DFT results

| Compound | Symmetry | Functional | Remark | Formation energy [eV per atom] | expt. |
|---|---|---|---|---|---|
| SrAuSn | P63/mmc | MACE-MPA-0 (machine-learned potential) | - | -0.71 | - |
| tetragonal HgZnTe₂ | I-42d | HSE06 | - | -0.44 | - |
| monoclinic CaCO₃ | C2/m | SevenNet-0 (machine-learned potential) | - | -2.27 | CaCO3 (phase not stated): formation enthalpy = -1207.1 kJ/mol, or -2.5022 eV/atom (298 K, polymorph not named, listed separately from calcite) |
| rhombohedral HgZn₃OTe₃ | R3m | HSE06 | - | -0.45 | - |
| rhombohedral BeCd₂Zn₅Te₈ | R3m | MACE-MPA-0 (machine-learned potential) | - | -0.45 | - |
| Na2SiN2 | C2/m | PET-OMat-S (machine-learned potential) | - | -0.19 | - |
| tetragonal TaRh | P4/mmm | MS2 | doubtful: it includes the strain energy of another functional's geometry | -0.47 | - |
| orthorhombic ZrTiS₄ | Imma | LDA | - | -1.54 | - |
| tetragonal Na₂AlGaTe₄ | I-42m | vdW-DF-C09 | - | -0.67 | - |
| rhombohedral AlSc₂Ga₂N₅ | R-3m | r2SCAN | - | -1.18 | - |
| hexagonal WMoS₂Se₂ | P-6m2 | rVV10 | - | -0.73 | - |
| trigonal CaZn₇S₅Se₃ | P3m1 | PET-OMat-S+D3(BJ) (machine-learned potential) | - | -0.87 | - |
| tetragonal CaTaNO₂ | P4mm | LDA | - | -2.84 | - |
| rhombohedral Hf₂CSn | R3m | r2SCAN | - | -0.84 | - |
| orthorhombic NiPdCu₈In₂ | Immm | PET-OMat-S (machine-learned potential) | - | -0.02 | - |
| tetragonal Pt₃Cu | I4/mmm | PET-OMat-S (machine-learned potential) | - | -0.09 | - |
| orthorhombic HfNbTi₂N₄ | Cmmm | r2SCAN | - | -1.72 | - |
| rhombohedral Sr₂Au₃Si | R-3m | HSE06 | - | -0.47 | - |
| cubic BaZn | Pm-3m | BEEF-vdW | - | -0.26 | - |
| hexagonal ZrZn₃ | P6₃/mmc | r2SCAN | - | -0.32 | - |
| monoclinic Cd₃PClI₂ | Pm | HSE06 | - | -0.68 | - |
| orthorhombic WRu | Pmma | PET-OMat-S (machine-learned potential) | - | 0.07 | - |
| CsAgLi2Sn2S4 | Cm | LDA | doubtful: it includes the strain energy of another functional's geometry | -0.73 | - |
| rhombohedral LiNO₃ | R32 | r2SCAN | - | -1.01 | LiNO3 (R-3c): formation enthalpy = -482.33 kJ/mol (298 K) |